First-principles data

r²SCAN+rVV10 run on PbGeSi [C2/m] finished: V/N = 26.7 Å³/atom
DFT-r2SCAN run on Zn2GaAl2 [P2/m] finished: E_f = 0.15 eV/atom
PET-MAD-S 1.6 (machine-learned potential) run on AgCd2InSe4 [I-42m] finished: lowest zone-center optical phonon frequency (negative if imaginary) = 28.00 cm-1
DFT-HSE06 run on Rb2MgGeTe4 [I-42m], (100) in-plane biaxial strain of +1.6% finished: computed E_gap = 1.62 eV
vdW-DF3-opt2 run on Ni2AuIn [P4/mmm] finished: lowest zone-center optical phonon frequency (negative if imaginary) = 95.22 cm-1
DFT-PBEsol run on In2Ga3P3As2 [R3m] finished: elastic modulus C44 = 33.66 GPa, Poisson's ratio (Hill) = 0.267, Vickers hardness HV from an empirical formula = 5.747 GPa, isotropic aggregate VP = 4.958 km s⁻¹, aggregate shear-wave velocity VS = 2.794 km s⁻¹, Debye temperature ΘD from the average sound velocity = 324.4 K
DFT-PBEsol run on MnCoZn4 [P4/mmm], uniaxial [100] strain of -2% finished: electronic DOS in a window of about ±0.2 eV centered on the Fermi energy = 0.585 states/eV per atom, spin polarisation in the vicinity of the Fermi level = -34.25 %, maximum local spin moment = 2.636 μ_B, energy relative to the unstrained structure = 1.425 meV per atom, uniaxial tensile stress (negative in compression) = -1.726 GPa
DFT-r2SCAN run on LaYTl2S4 [P2/m] finished: lattice constant a = 7.193 Å, unit cell dimension b = 4.147 Å, unit-cell edge length c = 7.837 Å, density = 5.704 g cm⁻³, average nearest-neighbor distance = 2.911 Å, angle between the a and c axes of the conventional cell = 107.7 deg
r²SCAN+SOC run on InGaB2P3Sb [Cm] finished: electronic DOS in a window of about ±0.2 eV centered on the Fermi energy = 0.100 states/eV per atom
DFT-r2SCAN run on LaCuP [P63/mmc], in the LaRhP lattice finished: ρph(300 K) in the ab plane = 55.23 μΩ cm, phonon contribution to the c-axis resistivity at 300 K = 123.8 μΩ cm, λep = 0.556, electron mean free path (EMFP) at 300 K = 2.505 nm
WC run on SrLa2HfO6 [R-3] finished: E_f = -3.49 eV/atom
DFT-PBEsol run on NbWMo2Si8 [Pmmm] finished: bulk resistivity at room temperature = 23.4 μΩ cm
rigid-ion Morse (force field) run on SnSiO4 [I-4], (001) in-plane biaxial strain of +4.5% (remark: doubtful: it relaxed to a cell whose proportions differ from the given one's by over 8%) finished: energy relative to the unstrained structure = 16.10 meV per atom, average in-plane stress (tensile positive) = 2.537 GPa
DFT-r2SCAN run on In2CoSn [P63/mmc] finished: net magnetic moment μ = 0.31 μ_B/atom
MS0 run on Pt2AuZn3 [P4/mmm] finished: E_f = -0.47 eV/atom
DFT-HSE06 run on TaNbCuAl3 [R3m], +1% uniaxial strain along [1-100] finished: V/N = 15.0 Å³/atom